First-principles data

At the r²SCAN level, tetragonal Ag2Zn5Ga [I4mm] shows a first-neighbor distance r(Zn–Ga) of 2.59 Å, a nearest-neighbour Zn–Zn distance of 2.70 Å and a first-neighbor distance r(Ag–Zn) of 2.72 Å.
According to r²SCAN, Yb2Pd3AuSi4 [P-4m2] has a ρλ figure of merit along the worst transport axis of 14.0 ×10⁻¹⁶ Ω m².
At the r²SCAN level, orthorhombic Sc3Fe2Ge7 [Cmmm] shows an E_form of -0.33 eV atom⁻¹.
At the r2SCAN+U level, triclinic Ag2CoAlF7 [P-1] shows an elastic stiffness constant C45 of -0.6 GPa, an elastic stiffness constant C46 of 0.2 GPa and an elastic stiffness constant C56 of -3.6 GPa.
At the r2SCAN+rVV10 level, AgHgCl4 [P21/c] shows an electron band mass of 2.00 m_e.
At the r2SCAN+rVV10 level, triclinic C11H6F5NO2 [P-1] shows a ⟨q_Bader⟩(C) of 0.55 e, a ⟨q_Bader⟩(H) of 0.17 e, a ⟨q_Bader⟩(O) of -1.23 e, a ⟨q_Bader⟩(N) of -1.26 e and a ⟨q_Bader⟩(F) of -0.67 e.
At the r2SCAN+U level, rhombohedral Ba2CaNi3F12 [R-3m] shows an absolute value of the nuclear quadrupole coupling constant of calcium of 4.21 MHz, a highest zero-field quadrupole resonance frequency of the Ca nuclei of 0.903 MHz, a Vzz(Ni) of 0.74 ×10²¹ V/m², an asymmetry parameter η of the Ni EFG tensor of 0.29, an absolute value of the nuclear quadrupole coupling constant of nickel of 2.89 MHz and a highest zero-field quadrupole resonance frequency of the Ni nuclei of 1.46 MHz.
At the r²SCAN level, Mg3Ir8B6 [Fmmm] shows a ratio of absorption cross-section to particle volume for a small sphere suspended in water at wavelengths of 400 to 700 nm of 14 μm²/μm³ and a ratio of absorption cross-section to particle volume for a small sphere suspended in water at wavelengths of 700 to 1350 nm of 5.4 μm²/μm³.
According to r²SCAN, LiZn3F8 [Cm] has an E_form of -2.42 eV atom⁻¹.
According to r²SCAN, orthorhombic V4Si2C [Pbam] has a plasma frequency of 3.03 eV, a √⟨v_F²⟩ of 2.73 ×10⁵ m/s, a product of electrical resistivity ρ and carrier mean free path λ of 16.0 ×10⁻¹⁶ Ω m², a minimum plasma energy ħω_p of 2.35 eV, a highest plasma frequency ωp in any direction of 3.44 eV and a ρλ along the most favorable axis of 13.1 ×10⁻¹⁶ Ω m².
At the r²SCAN level, KLuS2 [R-3m] shows a hydrostatic pressure coefficient of the energy gap of -54.3 meV/GPa, a calculated band gap volume deformation potential of 2.70 eV, a calculated volume deformation potential of the minimum direct band gap of 2.51 eV and a K of 49.7 GPa.
At the r²SCAN level, rhombohedral SrPdCuAl [R3m] shows a Vzz(Al) of 4.10 ×10²¹ V/m², an asymmetry parameter η of the Al EFG tensor of 0.00, an absolute value of the nuclear quadrupole coupling constant of aluminum of 14.5 MHz and a highest zero-field quadrupole resonance frequency of the Al nuclei of 4.36 MHz.